Computed values

Q: What does r2SCAN give for a Zn atom (bonded to 5 O; 3.91 Å from the defect) at an O vacancy (charge 0; the missing O was bonded to 1 In and 3 Zn; nearest metals Zn at 1.7 Å, Zn at 1.9 Å, In at 2.0 Å, Zn at 2.5 Å and Ga at 3.5 Å) in non-crystalline InGaZnO4 (remark: such values missed their lab check; a learned potential made the glass; it may ionize in a larger cell)?
A: The quadrupole coupling C_Q of ⁶⁷Zn is 23.4 MHz and the field-gradient asymmetry η is 0.41.